Computed values

1. gas-phase dissociative attachment (e + Ni(CO)3(PF3) → PF3⁻ + Ni(CO)3): r²SCAN-D4//ωB97X-D3(BJ) (remark: not checked against measurements) thermochemical threshold energy at 0 K 1.50 eV
2. electron ionization of gaseous BCl with loss of a neutral chlorine atom to leave B⁺ + 2e⁻: B2GP-PLYP-D3(BJ)//ωB97X-D3(BJ) (remark: not checked against measurements) thermochemical threshold energy at 0 K 13.59 eV
3. the gas-phase dissociative ionization e⁻ + W(tBu)Cl5 → WCl5⁺ + tBu + 2 e⁻: ωB97M-V//ωB97X-D3(BJ) (remark: not checked against measurements) thermochemical threshold energy at 0 K 9.28 eV
4. gas-phase dissociative ionization e⁻ + InMe2(NEt2) → InMe(NEt2) + CH3⁺ + 2 e⁻: ωB97M-V//ωB97X-D3(BJ) (remark: not checked against measurements) thermochemical threshold energy at 0 K 12.49 eV
5. the gas-phase dissociative electron attachment e⁻ + PH2(CF3) → PH2 + CF3⁻: ωB97M-V//ωB97X-D3(BJ) (remark: not checked against measurements) thermochemical threshold energy at 0 K 1.33 eV
6. gas-phase ion-pair formation e⁻ + MoEtCl3 → MoCl3⁻ + C2H5⁺ + e⁻: CCSD(T)//ωB97X-D3(BJ) (remark: not checked against measurements) thermochemical threshold energy at 0 K 7.81 eV
7. gas-phase ion-pair formation e⁻ + Hf(NMe2)3(OEt) → Hf(NMe2)3⁺ + OEt⁻ + e⁻: PBE0-D3(BJ)//ωB97X-D3(BJ) (remark: not checked against measurements) thermochemical threshold energy at 0 K 8.82 eV
8. gas-phase electron-impact dissociative ionization e + MoCl4(OH) → MoCl4⁺ + OH + 2e: ωB97M-V//ωB97X-D3(BJ) (remark: not checked against measurements) thermochemical threshold energy at 0 K 11.36 eV
9. dissociative electron ionisation of an isolated SiF2(NiPr2) molecule into SiF(NiPr2)⁺, atomic fluorine and 2 outgoing electrons: PBE0-D3(BJ)//ωB97X-D3(BJ) (remark: not checked against measurements) thermochemical threshold energy at 0 K 12.67 eV
10. the gas-phase dissociative electron attachment e⁻ + SnH2Br2 → SnHBr2 + H⁻: B2GP-PLYP-D3(BJ)//ωB97X-D3(BJ) (remark: not checked against measurements) thermochemical threshold energy at 0 K 2.37 eV
11. gas-phase dissociative ionization e⁻ + GeF4(SMe2) → GeF4⁺ + Me2S + 2 e⁻: r²SCAN-D4//ωB97X-D3(BJ) (remark: not checked against measurements) thermochemical threshold energy at 0 K 14.88 eV
12. gas-phase dissociative ionization e⁻ + Ru(Me-amd) → Ru⁺ + Me-amd + 2 e⁻, Me-amd: N,N'-dimethylacetamidinato: CCSD(T)//ωB97X-D3(BJ) (remark: not checked against measurements; a ground state's spin is unsure; an atom's spin-orbit lowering may be too small) thermochemical threshold energy at 0 K 10.11 eV
13. gas-phase dissociative ionization e⁻ + SiH(NsBu2) → Si(NsBu2)⁺ + H + 2 e⁻: PBE0-D3(BJ)//ωB97X-D3(BJ) (remark: not checked against measurements) thermochemical threshold energy at 0 K 8.88 eV
14. gas-phase ion-pair formation e⁻ + Si(nBu)Cl3 → SiCl3⁻ + nBu⁺ (rearranged) + e⁻: PBE0-D3(BJ)//ωB97X-D3(BJ) (remark: not checked against measurements) thermochemical threshold energy at 0 K 7.99 eV
15. dissociative electron ionisation of an isolated OsO3F2 molecule into OsO2F2⁺, atomic oxygen and 2 outgoing electrons: B2GP-PLYP-D3(BJ)//ωB97X-D3(BJ) (remark: not checked against measurements) thermochemical threshold energy at 0 K 14.27 eV
16. the gas-phase dissociative electron attachment e⁻ + LaCl2(NHMe) → LaCl(NHMe) + Cl⁻: CCSD(T)//ωB97X-D3(BJ) (remark: not checked against measurements) thermochemical threshold energy at 0 K 1.83 eV
17. dissociative electron attachment to gas-phase C2F3Br yielding CFBrCF⁻ + F, parent molecule: bromotrifluoroethylene: r²SCAN-D4//ωB97X-D3(BJ) (remark: not checked against measurements) thermochemical threshold energy at 0 K 2.85 eV
18. gas-phase ion-pair formation e⁻ + Cu(nacnac)(NH3) → Cu(NH3)⁺ + nacnac⁻ + e⁻, nacnac: N,N'-dimethyl-2,4-pentanediiminato: B2GP-PLYP-D3(BJ)//ωB97X-D3(BJ) (remark: not checked against measurements) thermochemical threshold energy at 0 K 7.95 eV
19. gas-phase dissociative electron attachment e⁻ + Me2NNH2 → (CH3)2NNH⁻ + H, parent molecule: 1,1-dimethylhydrazine: CCSD(T)//ωB97X-D3(BJ) (remark: not checked against measurements) thermochemical threshold energy at 0 K 3.35 eV
20. the gas-phase dissociative electron attachment e⁻ + TiF(OH) → Ti(OH)⁻ + F: PBE0-D3(BJ)//ωB97X-D3(BJ) (remark: not checked against measurements) thermochemical threshold energy at 0 K 5.79 eV
21. dissociative electron attachment to gas-phase POBr2 yielding POBr⁻ + Br: CCSD(T)//ωB97X-D3(BJ) (remark: not checked against measurements) thermochemical threshold energy at 0 K -0.53 eV
22. gas-phase dissociative ionization e⁻ + SnMe2(CF3) → SnMe2⁺ + CF3 + 2 e⁻: ωB97M-V//ωB97X-D3(BJ) (remark: not checked against measurements) thermochemical threshold energy at 0 K 9.44 eV
23. gas-phase dissociative ionization e⁻ + GeMe3(NMe2) → GeMe2(NMe2) + CH3⁺ + 2 e⁻: B2GP-PLYP-D3(BJ)//ωB97X-D3(BJ) (remark: not checked against measurements) thermochemical threshold energy at 0 K 13.01 eV
24. the gas-phase dissociative electron attachment e⁻ + SeOF4 → SeF4⁻ + O: CCSD(T)//ωB97X-D3(BJ) (remark: not checked against measurements) thermochemical threshold energy at 0 K -0.11 eV